Computed values

At the r²SCAN+rVV10 level, a single Sn adatom on Ta(110) shows a distance to the nearest Ta atom (at the easiest hop's saddle) of 2.84 Å, a height above the clean surface's outermost atom (at the easiest hop's saddle) of 2.38 Å, a Bader charge (at the easiest hop's saddle) of -0.22 e and a magnitude of its Hirshfeld spin moment (at the easiest hop's saddle) of 0.00 μB.